DFT results

DFT (r2SCAN) gives Mg5Ag3 (space group Im-3m) a net magnetization of 0.00 μB/atom. r²SCAN+D4 predicts that Th2SiCl2 (space group P-3m1) has a net magnetization of 0.00 μB/atom. r²SCAN+rVV10 gives CaRe2O8 (space group P-3m1) an atomic volume of 15.5 A^3/atom. r²SCAN+rVV10 predicts that monoclinic AlV4Te8 (space group C2/m) (remark: the magnetic order is undecided) has a maximum magnetic moment on an individual atom of 1.95 μB, a μ_0M of 0.25 T, an abs(P(E_F)) of 71 % and an energy advantage of parallel spin alignment over the best alternative arrangement of 3 meV per magnetic atom. derived from HSE06, and from the study of doping limits (r²SCAN, against HSE06's band edges) gives orthorhombic calcium stannate an energy difference between the n-type and p-type doping limits of 3.03 eV. DFT (r2SCAN) gives Fe in dilute solid solution in cubic TiW3 (space group Fm-3m) a solution energy of Fe of 0.29 eV, an enthalpy of solution of Fe at saturation of 0.74 eV and a change in crystal volume on incorporating a single iron impurity of -3.9 Å³. G0W0 from r²SCAN gives tetragonal NbSiO4 (space group I4_1/amd) (start: r²SCAN) a fundamental gap from single-shot GW on top of r²SCAN of 2.39 eV, a smallest same-spin direct gap from G0W0 on top of r²SCAN of 2.72 eV, a CBM exchange splitting ΔE_ex (G₀W₀/r²SCAN) of 0.00 eV and a quasiparticle spin splitting of the VB edge in r²SCAN-based G_0W_0 of 0.00 eV. hybrid DFT (HSE06) predicts that tetragonal LaMg2PN4 (space group I-42m) has a calculated VBM–CBM gap of 3.75 eV.